With transition-state theory on r²SCAN+rVV10, we obtain for the reaction [C10H22Si]H* + RuO4 → [C10H22Si]ORuO2(OH)* at a full inhibitor layer of (dimethylamino)dimethyl(octyl)silane (bound by SiMe2(nOct)(NMe2) + H* → SiC10H23* + C2H7N; 0.7 per nm²) on SiOCH model surface of methylated a-SiO2 (2.8 Si-CH3/nm², 1.4 OH/nm²) (1.45 nm² cell, gas at 10 Pa) (remark: not checked against measurements; one patch of a glass that a learned potential made; the product can fall back, so it assumes a further step that takes 1 s; the slab may have a lower form; with estimated vibrations) a log10(r_net / s⁻¹) per site at 150 °C, competing reactions neglected of -5.3, a log10(r_net / s⁻¹) per site at 250 °C, competing reactions neglected of -5.1 and a log10(r_net / s⁻¹) per site at 350 °C, competing reactions neglected of -6.3.

Calculations on the reaction AlMe2(OiPr) → C5H12AlO* + H* (by C-H scission; AlMe2(OiPr) = isopropoxodimethylaluminium) on bare Cu(111) slab (0.88 nm² cell, gas at 10 Pa) with transition-state theory on r²SCAN+rVV10 (remark: this method missed its lab check on sticking probabilities; assumes that the H is carried off) yield a log10(r_net / s⁻¹) per site at 150 °C, competing reactions neglected of 4.3, a log10(r_net / s⁻¹) per site at 250 °C, competing reactions neglected of 4.3, a log10(r_net / s⁻¹) per site at 350 °C, competing reactions neglected of 4.3 and a log10(r_net / s⁻¹) per site at 450 °C, competing reactions neglected of 4.1.

Calculations on the reaction HCOOH → CHO2* + H* on amorphous Al2O3 surface bearing 7.2 OH groups per nm² (1.11 nm² cell, gas at 10 Pa) with transition-state theory on rev-vdW-DF2//r²SCAN+rVV10 (remark: this method missed its lab check on sticking probabilities; includes a surface proton's move; no saddle was found; one patch of a glass that a learned potential made; the product can fall back, so it assumes a further step that takes 1 s; the slab has a lower form) yield a log10(r_net / s⁻¹) per site at 150 °C, competing reactions neglected of 1.3, a log10(r_net / s⁻¹) per site at 250 °C, competing reactions neglected of -1.6, a log10(r_net / s⁻¹) per site at 350 °C, competing reactions neglected of -3.5 and a log10(r_net / s⁻¹) per site at 450 °C, competing reactions neglected of -4.9.

Calculations on the reaction HfCl4 → HfCl3* + Cl* at a full inhibitor layer of aniline (bound by aniline → C6H6N* + ½ H2; 2.6 per nm²) on bare Mo(110) slab (1.54 nm² cell, gas at 10 Pa) with transition-state theory on optB88-vdW//r²SCAN+rVV10 (remark: not checked against measurements; an unconfirmed saddle; the inhibitors move aside, over an unknown barrier; the product can fall back, so it assumes a further step that takes 1 s; with estimated vibrations) yield a log10(r_net / s⁻¹) per site at 150 °C, competing reactions neglected of -6.7, a log10(r_net / s⁻¹) per site at 250 °C, competing reactions neglected of -8.0 and a log10(r_net / s⁻¹) per site at 350 °C, competing reactions neglected of -8.8.

With transition-state theory on r²SCAN+rVV10, we obtain for the reaction [C2H3O2]* + Ru(EtCp)2 → EtCp* + [C2H3O2]Ru(EtCp) (Ru(EtCp)2 = bis(ethylcyclopentadienyl)ruthenium) at a full inhibitor layer of acetic acid (bound by AcOH + NH2* → C2H3O2* + NH3; 4.3 per nm²), less one molecule per cell, on a-Si3N4 with 4.3 NH2/nm² and 4.3 NH/nm² (1.16 nm² cell, gas at 10 Pa) (remark: not checked against measurements; from a constrained structure, not a true saddle; its edge-sharing tetrahedra may be unusually reactive; one patch of a glass that a learned potential made; the final products' energy is unknown; the slab has a lower form; with estimated vibrations) a log10(r_net / s⁻¹) per site at 150 °C, competing reactions neglected of -53.5, a log10(r_net / s⁻¹) per site at 250 °C, competing reactions neglected of -43.6 and a log10(r_net / s⁻¹) per site at 350 °C, competing reactions neglected of -36.8.

With transition-state theory on optB88-vdW//r²SCAN+rVV10, we obtain for the reaction AcOH → OAc* + H* (by O-H scission, with the H going to the surface's N; AcOH = acetic acid) on bare TiN(100) (1.16 nm² cell, gas at 10 Pa) (remark: r2SCAN+rVV10 missed its lab check on sticking probabilities; its electronic state is in doubt; the product can fall back, so it assumes a further step that takes 1 s; the saddle may be that of another motion) a log10(r_net / s⁻¹) per site at 150 °C, competing reactions neglected of 4.5, a log10(r_net / s⁻¹) per site at 250 °C, competing reactions neglected of 2.6, a log10(r_net / s⁻¹) per site at 350 °C, competing reactions neglected of 0.1 and a log10(r_net / s⁻¹) per site at 450 °C, competing reactions neglected of -1.7.

Calculations on the reaction HfCl4 → HfCl3* + Cl* on W(110), with half a layer of O in threefold hollows (2×1) (1.13 nm² cell, gas at 10 Pa) with transition-state theory on optB88-vdW//r²SCAN+rVV10 (remark: r2SCAN+rVV10 missed its lab check on sticking probabilities; no saddle was found; the product can fall back, so it assumes a further step that takes 1 s) yield a log10(r_net / s⁻¹) per site at 150 °C, competing reactions neglected of 4.2, a log10(r_net / s⁻¹) per site at 250 °C, competing reactions neglected of 3.7, a log10(r_net / s⁻¹) per site at 350 °C, competing reactions neglected of 1.1 and a log10(r_net / s⁻¹) per site at 450 °C, competing reactions neglected of -0.8.

With transition-state theory on ωB97M-V//r²SCAN+rVV10, we obtain for the reaction O-H* + HfCl4 → O-HfCl3* + HCl at a full inhibitor layer of (dimethylamino)trimethylsilane (bound by SiMe3(NMe2) + H* → SiC3H9* + C2H7N; 2.5 per nm²), less one molecule per cell, on amorphous HfO2 surface bearing 6.7 OH groups per nm² (1.19 nm² cell, gas at 10 Pa) (remark: not checked against measurements; from a constrained structure, not a true saddle; one patch of a glass that a learned potential made; other bonds change too; the products lie above the transition state; with estimated vibrations) a log10(r_net / s⁻¹) per site at 150 °C, competing reactions neglected of -6.9, a log10(r_net / s⁻¹) per site at 250 °C, competing reactions neglected of -3.1 and a log10(r_net / s⁻¹) per site at 350 °C, competing reactions neglected of -0.5.

Calculations on the reaction MoCl5 → MoCl4* + Cl* at a full inhibitor layer of trimethoxy(propyl)silane (bound by Si(nPr)(OMe)3 → SiC6H15O3* + ½ H2; 1.9 per nm²) on bare Ru(0001) (1.57 nm² cell, gas at 10 Pa) with transition-state theory on optB88-vdW//r²SCAN+rVV10 (remark: not checked against measurements; an unconfirmed saddle; its electronic state is in doubt; the inhibitors move aside, over an unknown barrier; the product can fall back, so it assumes a further step that takes 1 s; with estimated vibrations) yield a log10(r_net / s⁻¹) per site at 250 °C, competing reactions neglected of 0.0, a log10(r_net / s⁻¹) per site at 400 °C, competing reactions neglected of 0.1 and a log10(r_net / s⁻¹) per site at 550 °C, competing reactions neglected of 0.2.

Calculations on the reaction MoCl5 → MoCl4* + Cl* at a full inhibitor layer of acetic acid (bound by AcOH + OH* → C2H3O2* + H2O; 4.1 per nm²), less one molecule per cell, on amorphous TiO2 surface bearing 4.1 OH groups per nm² (1.46 nm² cell, gas at 10 Pa) with transition-state theory on optB88-vdW//r²SCAN+rVV10 (remark: not checked against measurements; one patch of a glass that a learned potential made; the product can fall back, so it assumes a further step that takes 1 s; with estimated vibrations) yield a log10(r_net / s⁻¹) per site at 250 °C, competing reactions neglected of -6.9, a log10(r_net / s⁻¹) per site at 400 °C, competing reactions neglected of -8.5 and a log10(r_net / s⁻¹) per site at 550 °C, competing reactions neglected of -9.5.

Calculations on the reaction [C2H5O]* + HfCl4 → Cl* + [C2H5O]HfCl3 at a full inhibitor layer of ethanol (bound by EtOH + OH* → C2H5O* + H2O; 4.7 per nm²), less one molecule per cell, on amorphous Ta2O5 surface bearing 4.7 OH groups per nm² (1.27 nm² cell, gas at 10 Pa) with transition-state theory on HSE06-D3(BJ)//r²SCAN+rVV10 (remark: not checked against measurements; an upper limit; one patch of a glass that a learned potential made; the slab has a lower form; with estimated vibrations) yield a log10(r_net / s⁻¹) per site at 150 °C, competing reactions neglected of 4.1, a log10(r_net / s⁻¹) per site at 250 °C, competing reactions neglected of 4.1 and a log10(r_net / s⁻¹) per site at 350 °C, competing reactions neglected of 4.1.